- LuCuGe [P63mc]: r2SCAN shear modulus 69 GPa, Young's modulus 169 GPa
- Ni₂BaGe₂O₈ [P1̄, no. 2]: r2SCAN+U density 5.19 g/cm³, energy above competing phases 86 meV/atom
- Mn₂Li₈ON₄ [I4/m, no. 87]: r2SCAN+rVV10 magnetic moment 0.00 μB per atom
- Al₂NiYSi [I4/mmm, no. 139]: PBE formation energy -0.59 eV per atom